Computed values

Formula, Case, Functional, Remark, Result
"hydroxylated MgO(111), with 13.1 bridging OH per nm²", "surface O atom (bonded to 3 Mg, and to B of the adsorbate; 0.3 Å above the adsorbate-free surface's top heavy atom) beside intact adsorbed BCl3, coverage 1.09 per nm²", HSE06 ΔSCF on r2SCAN+rVV10 geometries, "its lab check passed, but had no case like this; a bond of the surface opens", "O 1s binding energy (referenced to the vacuum level of the adsorbate-free surface, calibrated to one measured line) 533.46 eV; O 1s binding energy shift relative to the substrate peak 1.37 eV"
α-cristobalite SiO₂(101) surface with 4.9 single silanol groups per nm², "O atom (in a molecule with no bond to the surface; bonded to B and C; accepting an H bond from O; one of 3 alike) of intact adsorbed B(OMe)3, coverage = 0.61/nm2", HSE06 ΔSCF on r2SCAN+rVV10 geometries, "its lab check passed, but had no case like this", "O 1s binding energy (referenced to the vacuum level of the adsorbate-free surface, calibrated to one measured line) 539.04 eV; O 1s binding energy shift relative to the substrate peak 1.09 eV"
bare GaN(10-10), "O atom (bonded to O, and to N of the surface) of intact adsorbed O3, coverage 1.01 per nm²", r2SCAN ΔSCF on r2SCAN+rVV10 geometries, "its lab check passed, but had no case like this; at best metastable, as a reacted form is lower; less sure, as electrons probably drifted into a level that the hole pulls down", "O 1s binding energy (referenced to the vacuum level of the adsorbate-free surface, calibrated to one measured line) 537.94 eV"
clean (110) face of SnO₂ in the rutile structure, "surface O atom (bonded to H and 2 Sn; level with the adsorbate-free surface's top heavy atom) beside reacted acetic acid (split into C2H3O2 (on Sn) and H (on O)), coverage = 0.78/nm2", PBEsol ΔSCF on r2SCAN+rVV10 geometries, "its lab check passed, but had no case like this; other products may be lower", "O 1s binding energy (referenced to the vacuum level of the adsorbate-free surface, calibrated to one measured line) 538.53 eV; O 1s binding energy shift relative to the substrate peak 1.70 eV"
(1̄11) face of monoclinic-phase HfO₂ hydroxylated to 2.3 terminal and 2.3 bridging OH nm⁻² with 2.3 coadsorbed H₂O nm⁻², "surface O atom (bonded to H and Hf, and to Si of the adsorbate; accepting an H bond from O, donating an H bond to Cl; 0.1 Å above the adsorbate-free surface's top heavy atom) beside reacted Si2Cl6 (split into Cl4Si2 (on O) and 2 × Cl (on Hf)), coverage = 0.76/nm2", HSE06 ΔSCF on r2SCAN+rVV10 geometries, "its lab check passed, but had no case like this; other products may be lower", "O 1s binding energy (referenced to the vacuum level of the adsorbate-free surface, calibrated to one measured line) 537.30 eV; O 1s binding energy shift relative to the substrate peak 2.57 eV"
bare non-crystalline Al₂O₃, "surface O atom (bonded to 2 Al, and to Zr of the adsorbate; 0.2 Å above the adsorbate-free surface's top heavy atom; one of 2 alike) beside reacted ZrCl4 (split into Cl3Zr (on Al and O) and Cl (on Al)), coverage = 0.90/nm2", HSE06 ΔSCF on r2SCAN+rVV10 geometries, "its lab check passed, but had no case like this; one small patch, and a learned potential made the glass; other products may be lower", "O 1s binding energy (referenced to the vacuum level of the adsorbate-free surface, calibrated to one measured line) 537.24 eV; O 1s binding energy shift relative to the substrate peak 0.41 eV"
amorphous InGaZnO₄ with 6.9 OH groups/nm², "surface O atom (bonded to Zn and Ga, and to Zr of the adsorbate; 0.5 Å below the adsorbate-free surface's top heavy atom) beside reacted Zr(NEtMe)4 (turned into C12H33N4Zr (with H from the slab, on Ga and O)), coverage = 0.43/nm2", HSE06 ΔSCF on r2SCAN+rVV10 geometries, "its lab check passed, but had no case like this; one small patch, and a learned potential made the glass; the surface is metastable, as it has a lower form; other products may be lower", "O 1s binding energy (referenced to the vacuum level of the adsorbate-free surface, calibrated to one measured line) 534.39 eV; O 1s binding energy shift relative to the substrate peak -0.14 eV"
Ru(0001) slab with an ordered (2×2) overlayer of O adatoms in threefold hcp positions (¼ monolayer), "O atom (in C12H9Co2O6; bonded to C; O-C 1.14 Å; one of 2 alike) of reacted dicobalt hexacarbonyl tert-butylacetylene (split into C12H9Co2O6 (on O and Ru) and H (on Ru)), coverage = 0.57/nm2", RPBE ΔSCF on r2SCAN+rVV10 geometries, "its lab check passed, but had no case like this; other products may be lower", "E_B(O 1s) (E_F = 0, calibrated to one experimental line) 532.47 eV"
hydroxylated β-Ga₂O₃(010) surface with 5.8 terminal and 5.8 bridging OH groups per nm², "surface O atom (bonded to Ga, and to Ta of the adsorbate; accepting an H bond from O; 0.4 Å below the adsorbate-free surface's top heavy atom) beside the adsorbed product of the step O-H* + Ta(NMe2)5 → O-Ta(NMe2)4* + HNMe2, coverage = 0.73/nm2", PBEsol ΔSCF on r2SCAN+rVV10 geometries, "its lab check passed, but had no case like this; the product may have lower forms", "O 1s binding energy (referenced to the vacuum level of the adsorbate-free surface, calibrated to one measured line) 534.81 eV; O 1s binding energy shift relative to the substrate peak -0.96 eV"
clean 4H-SiC(112̄0) surface, "O atom (bonded to H and C) of intact adsorbed acetic acid, coverage = 0.93/nm2", HSE06 ΔSCF on r2SCAN+rVV10 geometries, "at best metastable, as a reacted form is lower", "O 1s binding energy (referenced to the vacuum level of the adsorbate-free surface, calibrated to one measured line) 537.88 eV"
"hydroxylated wurtzite ZnO(0001), with 5.6 bridging OH per nm²", "surface O atom (bonded to H and Zn, and to Si of the adsorbate; donating an H bond to O; 0.5 Å above the adsorbate-free surface's top heavy atom) beside intact adsorbed SiMe2(NMe2)2, coverage 0.92 per nm²", HSE06 ΔSCF on r2SCAN+rVV10 geometries, "its lab check passed, but had no case like this; the slab has an unscreened polarization field; the slab's own field lowers the top's lines by roughly 0.2 eV against the substrate's; a bond of the surface opens", "O 1s binding energy (referenced to the vacuum level of the adsorbate-free surface, calibrated to one measured line) 534.43 eV; O 1s binding energy shift relative to the substrate peak 1.32 eV"
pristine copper (111) substrate, "O atom (in CO; bonded to C; one of 2 alike) of the adsorbed product of the step W(CO)5* → W(CO)4* + CO* (earlier: W(CO)6 dissociates at its bond to CO), coverage = 1.14/nm2", r2SCAN ΔSCF on r2SCAN+rVV10 geometries, "its lab check passed, but had no case like this; the product may have lower forms", "E_B(O 1s) (E_F = 0, calibrated to one experimental line) 531.35 eV"